L12 PdCu₃ (+0.8% equibiaxial strain in (001)) was studied in WC (remark: doubtful), where its mean Fermi velocity equals 6.948 10⁵ m/s.
Within PW91, rhombohedral CdMgSSe (R3m) is found to have a volume of 26 Å³ per atom.